Relaxed structures from a DFT study of interstitial Cu at the threading screw (c-type) dislocation in GaN (P63mc)

They can include metastable forms and reference structures, such as a clean host or a free molecule. Learned potentials proposed many of the starting structures, and made any amorphous part.

The host after the guest has left (336 Ga and 336 N atoms), relaxed in r2SCAN:
672
Lattice="17.5781 -19.2567 2.5678 20.6375 19.2567 -2.5087 0 0 10.3674" pbc="T T T"
N 15.392 13.26 -1.409
N 16.973 10.515 -1.347
N 23.31 10.564 -1.292
N 24.886 13.333 -1.279
N 20.138 10.547 -1.241
N 18.537 13.311 -1.189
N 21.71 13.326 -1.153
N 23.274 16.096 -0.979
Ga 13.753 8.676 -0.931
Ga 26.529 8.726 -0.862
N 20.094 16.089 -0.937
Ga 15.351 11.423 -0.811
Ga 15.351 5.935 -0.669
Ga 24.932 5.99 -0.659
Ga 16.947 8.687 -0.69
Ga 23.331 8.729 -0.656
Ga 24.921 11.48 -0.717
Ga 20.139 8.711 -0.597
Ga 18.532 11.455 -0.621
Ga 21.725 11.471 -0.59
Ga 16.92 14.206 -0.579
Ga 18.551 5.952 -0.516
Ga 21.744 5.97 -0.512
Ga 20.112 14.215 -0.454
Ga 23.308 14.224 -0.499
Ga 23.338 3.229 -0.357
Ga 16.962 3.204 -0.338
Ga 20.156 3.216 -0.291
N 4.237 3.232 -0.24
Ga 18.493 16.961 -0.227
Ga 21.683 16.966 -0.212
Ga 12.195 0.458 0.018
Ga 15.389 0.463 -0.015
Ga 18.575 0.464 -0.01
Ga 21.743 0.471 -0.013
N 30.581 1.177 -0.041
N 7.487 3.219 0.062
N 32.818 3.309 0.096
N 9.255 0.385 0.237
Ga 2.619 2.284 0.247
Ga 23.378 -2.286 0.34
Ga 5.818 2.28 0.362
Ga 34.432 2.29 0.445
Ga 13.824 -2.281 0.483
N 9.05 5.933 0.496
N 31.229 6.018 0.545
Ga 26.553 -2.311 0.56
Ga 24.968 -5.053 0.746
N 10.619 8.685 0.68
N 8.939 -3.139 0.787
N 10.737 3.201 0.803
N 29.498 3.374 0.848
N 29.653 8.763 0.776
N 7.422 -5.917 0.936
Ga 12.24 -5.015 0.92
Ga 10.629 -2.24 0.944
Ga 9.046 2.377 0.872
Ga 7.39 5.02 0.873
Ga 32.895 5.107 0.912
Ga 31.277 2.592 1.017
N 12.224 5.929 0.961
N 28.022 6.047 0.971
N 13.794 8.685 1.025
N 31.435 -3.27 1.103
Ga 8.985 7.763 1.14
N 26.469 8.767 1.094
N 15.381 11.447 1.141
Ga 10.646 -7.76 1.165
Ga 28.126 -5.085 1.157
N 24.886 11.513 1.238
N 5.801 -3.159 1.327
Ga 29.661 -0.002 1.316
N 15.377 5.91 1.288
N 24.882 5.994 1.296
N 16.964 8.684 1.263
N 23.304 8.737 1.298
N 18.544 11.467 1.332
Ga 29.738 -7.827 1.421
Ga 9.056 -4.976 1.377
N 13.804 3.127 1.429
N 26.426 3.275 1.355
Ga 10.584 5.012 1.384
Ga 29.666 5.162 1.405
N 18.557 5.928 1.439
N 21.73 5.951 1.442
N 20.136 8.707 1.356
N 21.714 11.488 1.363
N 16.954 14.237 1.373
Ga 7.473 -7.762 1.52
N 34.501 -3.165 1.523
Ga 29.765 -2.443 1.462
Ga 12.165 7.772 1.523
N 20.118 14.243 1.499
N 23.291 14.26 1.456
N 27.862 0.597 1.578
N 16.979 3.158 1.62
N 23.322 3.192 1.6
Ga 28.098 7.861 1.587
Ga 13.753 10.527 1.628
Ga 31.338 -5.104 1.666
N 7.153 -0.369 1.672
N 20.158 3.175 1.666
Ga 26.511 10.593 1.739
N 18.508 17.001 1.726
N 21.686 17.004 1.743
Ga 5.866 -5.026 1.798
N 4.148 -0.39 1.818
Ga 26.509 5.125 1.849
Ga 15.349 7.772 1.828
Ga 15.337 13.278 1.82
Ga 7.385 -2.25 1.898
N 1.001 -0.407 1.871
N 36.039 -0.401 1.947
N 32.825 -0.329 1.926
N 15.417 0.39 1.941
N 18.591 0.413 1.946
N 21.763 0.421 1.944
N 24.915 0.425 1.904
Ga 28.062 2.446 1.871
Ga 13.756 5.017 1.858
Ga 24.92 7.839 1.869
Ga 16.941 10.527 1.883
Ga 23.322 10.573 1.938
Ga 24.913 13.331 1.95
N 12.25 0.285 1.973
Ga 12.232 2.214 2.048
Ga 18.545 7.786 1.992
Ga 21.736 7.807 2.004
Ga 20.131 10.548 1.989
Ga 18.52 13.292 2.037
Ga 16.956 5.034 2.087
Ga 23.337 5.066 2.084
Ga 21.715 13.309 2.076
Ga 4.232 -2.279 2.199
N 20.206 -2.332 2.241
Ga 32.886 -2.275 2.155
N 2.609 2.348 2.203
Ga 20.15 5.047 2.155
Ga 23.299 16.063 2.248
N 15.381 -16.023 2.349
N 18.596 -16.025 2.272
N 17.018 -2.338 2.271
N 23.395 -2.333 2.297
Ga 8.798 0.342 2.315
Ga 15.387 2.283 2.308
Ga 24.931 2.327 2.252
N 5.797 2.376 2.311
Ga 20.094 16.048 2.289
N 13.837 -2.36 2.435
Ga 18.571 2.294 2.383
Ga 21.755 2.304 2.376
N 34.44 2.364 2.402
N 16.999 -13.285 2.528
N 20.206 -13.29 2.521
N 18.614 -5.072 2.477
N 21.808 -5.074 2.511
N 26.595 -2.316 2.511
N 18.608 -10.549 2.616
N 17.014 -7.806 2.636
N 20.212 -7.813 2.611
N 15.42 -5.075 2.588
Ga 26.539 -0.397 2.642
Ga 2.583 0.459 2.604
Ga 5.704 0.47 2.594
N 23.419 -13.303 2.693
N 13.811 -13.245 2.697
N 21.812 -10.557 2.682
N 15.412 -10.533 2.706
N 23.41 -7.816 2.738
N 25 -5.065 2.701
Ga 17.009 -0.455 2.69
Ga 20.183 -0.451 2.682
Ga 23.355 -0.443 2.685
Ga 34.451 0.456 2.724
Ga 37.633 0.454 2.691
Ga 17 -16.973 2.83
N 13.815 -7.802 2.812
Ga 13.847 -0.458 2.75
N 8.962 2.268 2.83
N 7.418 5.05 2.826
N 25.012 -10.571 2.906
N 12.205 -10.51 2.945
N 12.231 -5.082 2.872
N 10.675 -2.418 2.904
N 31.265 2.455 2.909
N 32.857 5.122 2.867
N 26.595 -7.822 3.013
Ga 18.616 -3.203 2.966
Ga 21.797 -3.201 2.985
Ga 31.328 0.513 3.043
Ga 4.194 3.206 2.987
Ga 18.602 -14.223 3.079
N 10.608 -7.752 3.122
N 28.175 -5.07 3.11
Ga 15.445 -3.206 3.066
Ga 24.989 -3.176 3.125
Ga 10.714 -0.532 3.108
N 9.03 7.75 3.097
Ga 15.416 -14.217 3.163
Ga 21.786 -14.229 3.155
Ga 20.198 -11.471 3.246
Ga 17.029 -5.956 3.205
Ga 20.207 -5.958 3.17
Ga 17.016 -11.466 3.256
Ga 18.613 -8.713 3.26
Ga 21.794 -8.717 3.315
Ga 23.386 -5.956 3.284
N 9.003 -4.98 3.338
Ga 7.372 3.17 3.275
N 10.629 4.959 3.345
Ga 23.38 -11.482 3.399
Ga 13.838 -11.433 3.422
Ga 15.434 -8.704 3.357
N 29.781 -7.81 3.377
Ga 13.853 -5.961 3.394
Ga 12.3 -3.232 3.371
N 29.8 -2.324 3.354
Ga 32.941 3.263 3.351
N 29.645 5.113 3.359
Ga 24.97 -8.731 3.521
N 7.426 -7.736 3.478
N 12.208 7.735 3.481
N 28.067 7.825 3.546
Ga 12.24 -8.68 3.595
Ga 26.547 -5.97 3.571
N 31.384 -5.048 3.611
Ga 28.19 -3.195 3.621
N 13.795 10.505 3.583
Ga 10.654 -11.421 3.729
Ga 10.652 -5.917 3.743
Ga 8.979 5.91 3.72
N 26.481 10.581 3.695
Ga 28.149 -8.73 3.847
N 5.832 -4.971 3.756
N 28.087 2.253 3.828
N 13.804 4.974 3.816
N 26.502 5.041 3.811
Ga 31.307 5.995 3.778
N 15.385 7.748 3.783
N 24.904 7.804 3.825
N 16.968 10.521 3.836
N 15.38 13.282 3.771
Ga 9.06 -8.667 3.931
N 7.417 -2.168 3.857
Ga 29.713 3.289 3.948
N 18.562 7.768 3.945
Ga 10.574 8.677 3.907
N 20.139 10.544 3.942
N 23.31 10.564 3.893
N 24.884 13.338 3.906
Ga 29.735 -5.968 3.994
Ga 9.071 -3.156 3.991
N 12.246 2.172 3.993
Ga 10.566 3.127 3.996
N 16.98 5.001 4.042
N 23.331 5.027 4.039
N 21.734 7.787 3.958
Ga 29.704 8.747 4.004
N 18.541 13.302 3.992
N 21.71 13.325 4.031
N 32.931 -2.227 4.097
N 20.158 5.016 4.109
Ga 7.469 -5.914 4.164
N 4.235 -2.231 4.155
N 24.937 2.271 4.21
Ga 12.159 5.916 4.188
Ga 28.126 6.007 4.229
N 20.096 16.084 4.246
N 23.274 16.097 4.205
Ga 31.251 -3.19 4.296
N 15.396 2.241 4.262
N 18.58 2.258 4.338
N 21.764 2.265 4.331
Ga 13.754 8.679 4.252
Ga 26.52 8.746 4.327
Ga 15.344 11.437 4.365
N 5.833 0.53 4.527
Ga 15.354 5.936 4.515
Ga 24.94 5.982 4.526
Ga 16.946 8.69 4.491
Ga 23.332 8.727 4.529
Ga 24.917 11.486 4.468
Ga 5.88 -3.169 4.552
N 16.995 -0.49 4.646
N 20.196 -0.485 4.637
N 23.401 -0.484 4.642
N 26.641 -0.456 4.613
N 2.621 0.497 4.557
N 37.637 0.491 4.646
Ga 26.559 3.24 4.587
Ga 20.14 8.709 4.586
Ga 18.533 11.45 4.561
Ga 21.725 11.47 4.594
Ga 16.927 14.191 4.601
Ga 34.466 -3.216 4.738
N 13.783 -0.506 4.707
N 34.433 0.497 4.679
Ga 13.752 3.19 4.652
Ga 18.554 5.952 4.668
Ga 21.75 5.967 4.672
Ga 20.113 14.211 4.728
Ga 23.307 14.226 4.685
N 16.998 -16.915 4.787
Ga 28.239 0.566 4.825
Ga 16.969 3.203 4.847
Ga 23.365 3.225 4.828
N 18.61 -3.225 4.921
N 21.822 -3.226 4.942
Ga 7.494 -0.404 4.91
N 31.148 0.505 4.943
N 4.238 3.231 4.944
Ga 20.169 3.212 4.894
N 18.599 -14.176 5.033
N 15.398 -3.226 5.022
Ga 18.495 16.952 4.952
Ga 21.684 16.965 4.971
N 15.403 -14.17 5.119
N 21.794 -14.174 5.108
N 20.215 -5.966 5.124
N 25.044 -3.222 5.092
Ga 1.028 -0.461 5.098
Ga 32.808 -0.484 5.133
Ga 4.238 -0.45 5.051
N 10.46 -0.404 5.09
Ga 25.007 0.489 5.098
N 17.005 -11.437 5.21
N 20.205 -11.443 5.199
N 18.609 -8.702 5.213
N 17.008 -5.96 5.159
N 23.421 -5.974 5.24
Ga 36.037 -0.469 5.167
Ga 12.199 0.459 5.201
Ga 15.396 0.463 5.169
Ga 18.594 0.464 5.173
Ga 21.794 0.471 5.167
N 7.487 3.217 5.245
N 15.406 -8.69 5.311
N 21.812 -8.713 5.269
N 12.166 -3.196 5.334
N 32.866 3.28 5.283
N 23.405 -11.463 5.353
N 13.809 -11.415 5.377
N 13.797 -5.949 5.351
N 9.256 0.385 5.421
Ga 2.621 2.283 5.431
Ga 18.595 -16.051 5.5
N 25.01 -8.739 5.476
N 26.614 -5.989 5.528
Ga 17.017 -2.283 5.5
Ga 20.211 -2.282 5.468
Ga 23.408 -2.276 5.523
Ga 5.818 2.279 5.545
Ga 15.421 -16.051 5.573
N 12.2 -8.678 5.552
N 28.288 -3.224 5.603
Ga 34.468 2.268 5.637
N 10.613 -11.424 5.686
N 10.587 -5.918 5.702
Ga 18.617 -5.033 5.707
Ga 21.803 -5.035 5.74
Ga 13.828 -2.279 5.667
Ga 26.619 -2.293 5.722
N 9.049 5.928 5.679
N 31.246 5.988 5.734
Ga 17.013 -13.296 5.757
Ga 20.191 -13.3 5.751
Ga 18.608 -10.543 5.846
N 28.198 -8.751 5.804
Ga 20.206 -7.79 5.841
Ga 15.43 -5.03 5.818
Ga 13.847 -13.267 5.931
Ga 23.372 -13.314 5.919
Ga 21.791 -10.551 5.911
Ga 15.431 -10.528 5.939
N 9.017 -8.676 5.887
Ga 17.023 -7.783 5.868
Ga 24.986 -5.036 5.928
Ga 31.305 2.301 5.897
N 29.621 3.256 5.895
N 10.619 8.672 5.863
Ga 13.836 -7.774 6.044
Ga 23.39 -7.799 5.967
N 29.798 -5.99 5.951
N 8.94 -3.135 5.97
N 10.738 3.198 5.987
N 29.661 8.746 5.96
Ga 24.975 -10.574 6.133
N 7.422 -5.911 6.12
Ga 12.243 -5.011 6.103
Ga 10.63 -2.237 6.128
Ga 9.046 2.376 6.055
Ga 7.389 5.017 6.056
Ga 32.894 5.059 6.112
N 12.225 5.923 6.145
Ga 12.245 -10.515 6.176
Ga 26.564 -7.815 6.238
N 28.091 5.975 6.183
N 13.797 8.67 6.208
Ga 10.649 -7.751 6.35
Ga 28.152 -5.052 6.316
N 31.378 -3.184 6.261
Ga 8.983 7.756 6.323
N 26.491 8.738 6.282
N 15.395 11.412 6.319
N 16.972 8.669 6.446
N 24.896 11.501 6.423
N 5.8 -3.157 6.511
N 26.545 3.161 6.539
N 15.381 5.903 6.472
N 24.923 5.95 6.48
N 20.146 8.698 6.54
N 23.32 8.719 6.483
N 18.554 11.454 6.516
N 21.723 11.479 6.547
Ga 29.741 -7.818 6.604
Ga 9.057 -4.972 6.561
N 13.807 3.124 6.613
Ga 10.584 5.008 6.567
Ga 29.736 5.028 6.61
N 18.566 5.92 6.623
N 21.748 5.937 6.627
N 16.971 14.209 6.558
N 23.297 14.255 6.64
Ga 7.472 -7.754 6.705
N 34.512 -3.193 6.695
Ga 29.726 -2.289 6.654
Ga 12.166 7.765 6.707
N 20.127 14.237 6.683
Ga 31.323 -5.049 6.811
N 28.332 0.346 6.765
N 16.986 3.154 6.804
N 20.176 3.168 6.849
N 23.367 3.169 6.786
Ga 28.122 7.817 6.776
Ga 13.76 10.507 6.812
N 7.154 -0.367 6.856
Ga 26.52 10.574 6.922
N 18.523 16.997 6.908
N 21.693 17.003 6.926
Ga 5.865 -5.023 6.982
N 4.149 -0.389 7.002
Ga 28.208 2.318 7.043
Ga 13.758 5.014 7.042
Ga 26.552 5.054 7.025
Ga 15.354 7.764 7.012
Ga 24.938 7.81 7.05
Ga 15.371 13.224 7.004
Ga 7.386 -2.249 7.082
N 1.003 -0.408 7.054
N 32.906 -0.434 7.07
N 36.045 -0.412 7.129
N 15.422 0.388 7.125
N 18.604 0.41 7.129
N 21.797 0.413 7.123
N 25.003 0.391 7.06
Ga 16.954 10.508 7.067
Ga 23.331 10.56 7.121
Ga 24.919 13.324 7.133
N 12.253 0.283 7.156
Ga 12.233 2.212 7.232
Ga 18.553 7.778 7.175
Ga 21.746 7.797 7.188
Ga 20.14 10.539 7.173
Ga 18.536 13.277 7.224
Ga 32.899 -2.337 7.319
N 29.498 -0.382 7.273
Ga 16.961 5.03 7.271
Ga 20.161 5.04 7.338
Ga 23.358 5.048 7.269
Ga 21.722 13.303 7.26
Ga 4.232 -2.278 7.383
N 20.217 -2.333 7.423
N 2.608 2.348 7.387
Ga 24.979 2.294 7.442
Ga 23.304 16.06 7.431
N 15.397 -16.023 7.53
N 18.601 -16.026 7.455
N 17.023 -2.339 7.454
N 23.421 -2.343 7.481
Ga 8.8 0.342 7.499
Ga 15.39 2.281 7.492
N 5.796 2.376 7.495
Ga 20.106 16.044 7.474
N 13.839 -2.361 7.618
Ga 18.58 2.292 7.567
Ga 21.776 2.297 7.558
N 34.445 2.33 7.595
N 17.001 -13.285 7.712
N 20.206 -13.291 7.705
N 18.616 -5.072 7.66
N 21.811 -5.076 7.694
N 26.652 -2.409 7.696
Ga 31.32 0.421 7.725
N 18.607 -10.549 7.799
N 17.013 -7.807 7.82
N 20.211 -7.813 7.794
N 15.421 -5.076 7.772
Ga 26.543 -0.504 7.827
Ga 2.583 0.459 7.787
Ga 5.704 0.471 7.778
N 13.806 -13.261 7.885
N 23.418 -13.307 7.876
N 21.811 -10.559 7.865
N 15.409 -10.537 7.891
N 23.408 -7.823 7.921
N 25.004 -5.087 7.883
Ga 13.85 -0.46 7.934
Ga 17.016 -0.456 7.873
Ga 20.197 -0.453 7.862
Ga 23.383 -0.453 7.865
Ga 34.46 0.429 7.912
Ga 37.634 0.45 7.871
N 31.279 2.306 7.858
Ga 17.008 -16.975 8.015
N 13.814 -7.805 7.997
N 8.961 2.267 8.013
N 7.417 5.049 8.009
N 25.009 -10.582 8.088
N 12.204 -10.519 8.132
N 12.231 -5.084 8.056
Ga 18.621 -3.203 8.149
N 10.677 -2.42 8.088
N 32.848 5.065 8.061
N 26.59 -7.853 8.191
Ga 15.447 -3.207 8.25
Ga 21.806 -3.203 8.169
Ga 4.193 3.205 8.171
Ga 15.419 -14.22 8.348
Ga 18.602 -14.224 8.263
Ga 21.785 -14.231 8.339
N 10.609 -7.758 8.306
N 28.179 -5.169 8.27
Ga 24.994 -3.205 8.321
Ga 10.715 -0.534 8.292
N 9.027 7.747 8.281
Ga 17.015 -11.467 8.441
Ga 20.197 -11.473 8.43
Ga 18.612 -8.714 8.444
Ga 17.029 -5.957 8.389
Ga 20.207 -5.958 8.354
Ga 15.432 -8.708 8.542
Ga 21.791 -8.721 8.498
Ga 23.383 -5.965 8.468
N 9.005 -4.983 8.522
Ga 7.371 3.17 8.459
Ga 32.853 3.175 8.48
N 10.627 4.958 8.529
Ga 23.376 -11.487 8.583
Ga 13.834 -11.447 8.608
N 29.786 -7.844 8.56
Ga 13.853 -5.964 8.579
Ga 12.301 -3.234 8.555
N 29.879 -2.66 8.579
N 29.663 4.914 8.571
Ga 24.962 -8.746 8.704
N 7.43 -7.745 8.662
N 12.207 7.733 8.665
N 28.08 7.78 8.729
Ga 12.239 -8.689 8.781
Ga 26.535 -6.015 8.754
N 31.42 -5.14 8.769
Ga 28.146 -3.365 8.831
N 13.795 10.501 8.768
Ga 10.655 -11.449 8.918
Ga 10.652 -5.921 8.927
N 5.835 -4.975 8.94
Ga 8.977 5.908 8.904
N 26.487 10.566 8.877
Ga 28.148 -8.747 9.031
N 7.418 -2.169 9.041
N 27.966 2.223 8.993
N 13.802 4.974 8.999
N 26.476 5.037 8.977
Ga 31.276 5.925 8.953
N 15.384 7.747 8.968
N 24.902 7.803 9.003
Ga 9.062 -8.68 9.115
N 18.562 7.767 9.128
N 21.733 7.789 9.142
Ga 10.572 8.673 9.092
Ga 29.752 -6.015 9.18
Ga 9.072 -3.158 9.175
Ga 29.594 -0.941 9.24
N 12.243 2.171 9.176
Ga 10.563 3.126 9.179
N 16.977 5.001 9.225
N 23.322 5.029 9.222
Ga 29.703 8.725 9.187
Ga 7.471 -5.921 9.347
N 32.974 -2.299 9.275
N 4.239 -2.232 9.338
Ga 29.742 2.973 9.264
N 20.153 5.018 9.292
N 15.39 2.241 9.445
N 24.893 2.254 9.396
Ga 12.157 5.915 9.372
Ga 28.142 5.935 9.385
Ga 31.397 -3.37 9.537
N 18.57 2.258 9.521
N 21.741 2.264 9.512
N 31.236 0.088 9.646
Ga 5.883 -3.171 9.735
N 2.623 0.498 9.741
N 5.833 0.53 9.71
N 26.364 -0.57 9.768
N 16.982 -0.493 9.828
N 20.163 -0.49 9.816
N 23.312 -0.501 9.816
N 37.642 0.492 9.828
Ga 13.748 3.19 9.835
Ga 26.503 3.265 9.766
Ga 34.507 -3.248 9.93
N 13.777 -0.508 9.89
N 34.442 0.489 9.874
N 16.996 -16.918 9.972
Ga 27.852 0.569 10.016
N 18.599 -3.23 10.104
N 21.799 -3.238 10.124
Ga 7.494 -0.404 10.094
N 18.596 -14.178 10.217
N 15.392 -3.23 10.206
Ga 4.24 -0.45 10.235
N 15.4 -14.181 10.303
N 21.793 -14.175 10.292
N 17.003 -5.965 10.342
N 20.207 -5.972 10.308
N 24.999 -3.257 10.277
Ga 1.032 -0.461 10.282
Ga 32.883 -0.544 10.308
N 10.458 -0.405 10.274
Ga 24.875 0.483 10.319
N 17.001 -11.442 10.394
N 20.201 -11.446 10.383
N 18.605 -8.707 10.397
N 23.407 -5.988 10.424
Ga 36.054 -0.47 10.357
N 23.402 -11.466 10.536
N 15.401 -8.699 10.496
N 21.806 -8.719 10.452
N 13.793 -5.956 10.535
N 12.164 -3.2 10.518
N 13.801 -11.437 10.561
Ga 18.592 -16.054 10.684
N 12.194 -8.695 10.737
N 25.002 -8.749 10.66
N 26.595 -6.013 10.712
Ga 17.009 -2.285 10.683
Ga 20.196 -2.286 10.652
Ga 15.41 -16.061 10.759
N 28.207 -3.289 10.784
Ga 17.008 -13.301 10.94
Ga 20.188 -13.302 10.934
N 10.604 -11.471 10.873
N 10.586 -5.925 10.886
Ga 18.611 -5.037 10.891
Ga 21.794 -5.042 10.924
Ga 18.604 -10.546 11.03
N 28.193 -8.758 10.988
Ga 20.201 -7.795 11.025
Ga 15.425 -5.034 11.002
Ga 13.83 -13.295 11.109
Ga 23.37 -13.316 11.103
Ga 21.788 -10.555 11.095
Ga 15.423 -10.539 11.121
N 9.017 -8.692 11.071
Ga 17.018 -7.788 11.051
N 29.79 -5.998 11.14
Ga 13.83 -7.783 11.227
Ga 23.383 -7.807 11.151
Ga 24.972 -10.579 11.318
Ga 12.233 -10.54 11.357
Ga 26.555 -7.827 11.426
